First-principles data

1. V_O near the a-Al2O3/a-InGaZnO4 interface, at a depth of 2.0 Å in amorphous Al2O3 from interface 1, with 2 Al and 1 In nearest neighbors: TASK (remark: one site in one model; a metastable level in HSE06; the same calculation in HSE06 missed its lab check) E_t − E_v (+1/0), a-InGaZnO4 1.55 eV